crystal, symmetry, functional, result, lab value
VO(AsO4), P4/n, r2SCAN+U, ρ 4.08 g/cm^3; formation energy ΔEcp relative to the most competing phases 6 meV atom⁻¹, -
TlTiO(AsO4), Pna2_1, r2SCAN+U, ρ 5.68 g/cm^3; formation energy ΔEcp relative to the most competing phases -43 meV atom⁻¹, -
LiYVWO6, P2_1, r2SCAN+U, ρ 6.27 g/cm^3; formation energy ΔEcp relative to the most competing phases 38 meV atom⁻¹, -
Fe2Ga, I4/mmm, r2SCAN, ρ 8.09 g/cm^3; formation energy ΔEcp relative to the most competing phases 21 meV atom⁻¹; energy of cohesion 4.16 eV per atom; density of states at the Fermi energy 0.30 per eV per atom, -
Ir3Sn2Sb, P-62m, r2SCAN, ρ 12.96 g/cm^3; formation energy ΔEcp relative to the most competing phases 109 meV atom⁻¹; energy of cohesion 5.24 eV per atom; density of states at the Fermi energy 0.39 per eV per atom, -
Mg6SeS5, C2/m, r2SCAN, ρ 2.95 g/cm^3; formation energy ΔEcp relative to the most competing phases 9 meV atom⁻¹; energy of cohesion 3.93 eV per atom, -
NaAgAs2Se4, Pc, r2SCAN, ρ 4.85 g/cm^3; formation energy ΔEcp relative to the most competing phases 19 meV atom⁻¹; energy of cohesion 2.86 eV per atom, -
CsPr2LuI2O12, R-3, r2SCAN0, ρ 5.37 g/cm^3; formation energy ΔEcp relative to the most competing phases 45 meV atom⁻¹, -
Fe5Ti2WO12, P1, r2SCAN+U, ρ 5.81 g/cm^3; formation energy ΔEcp relative to the most competing phases 51 meV atom⁻¹, -
NaAg7Ta8O24, Pm, r2SCAN, ρ 8.97 g/cm^3; formation energy ΔEcp relative to the most competing phases 1 meV atom⁻¹; energy of cohesion 6.14 eV per atom, -
GaMoO4, I41md, r2SCAN+U, ρ 5.99 g/cm^3; formation energy ΔEcp relative to the most competing phases 20 meV atom⁻¹, -
MgPdSn, R-3m, r2SCAN, ρ 6.72 g/cm^3; formation energy ΔEcp relative to the most competing phases 13 meV atom⁻¹; energy of cohesion 3.55 eV per atom; density of states at the Fermi energy 0.30 per eV per atom, -
AsSe2, P-3m1, rev-vdW-DF2, ρ 5.66 g/cm^3; formation energy ΔEcp relative to the most competing phases 95 meV atom⁻¹; density of states at the Fermi energy 0.67 per eV per atom, -
RbNaNb2Se4, P63/mmc, r2SCAN+rVV10, ρ 5.80 g/cm^3; formation energy ΔEcp relative to the most competing phases 33 meV atom⁻¹, -
NiPdO2, Pmna, r2SCAN+U, ρ 6.96 g/cm^3, -
SbTe2, P2_1/c, r2SCAN+rVV10, ρ 6.13 g/cm^3; formation energy ΔEcp relative to the most competing phases 26 meV atom⁻¹; energy of cohesion 2.68 eV per atom, -
high-temperature cubic Ni3Sn, -, r2SCAN, ρ 9.71 g/cm^3; formation energy ΔEcp relative to the most competing phases 56 meV atom⁻¹; energy of cohesion 4.38 eV per atom; density of states at the Fermi energy 0.65 per eV per atom, -
Al5C3O, P6_3mc, r2SCAN, ρ 3.01 g/cm^3; formation energy ΔEcp relative to the most competing phases 261 meV atom⁻¹; energy of cohesion 5.37 eV per atom; density of states at the Fermi energy 0.18 per eV per atom, -
FeVO3, R32, r2SCAN+U, ρ 5.05 g/cm^3; formation energy ΔEcp relative to the most competing phases 26 meV atom⁻¹, -
Ca2ThGeMo2O12, I4_1/a, HSE06, ρ 5.49 g/cm^3; formation energy ΔEcp relative to the most competing phases 25 meV atom⁻¹, -
ZnBe3Se4, P-43m, r2SCAN, ρ 4.57 g/cm^3; formation energy ΔEcp relative to the most competing phases 25 meV atom⁻¹; energy of cohesion 3.76 eV per atom, -
Mn2Ge, Pnma, r2SCAN, ρ 6.74 g/cm^3; formation energy ΔEcp relative to the most competing phases 13 meV atom⁻¹; energy of cohesion 3.61 eV per atom; density of states at the Fermi energy 0.61 per eV per atom, -
RaHg, Cmcm, r2SCAN, ρ 8.58 g/cm^3; energy of cohesion 1.45 eV per atom; density of states at the Fermi energy 0.718 per eV per atom, -
Ba2HgS3, Pnma, r2SCAN, ρ 5.55 g/cm^3; formation energy ΔEcp relative to the most competing phases 4 meV atom⁻¹; energy of cohesion 3.97 eV per atom, "density 5.65 g/cm³ (orthorhombic, X-ray density)"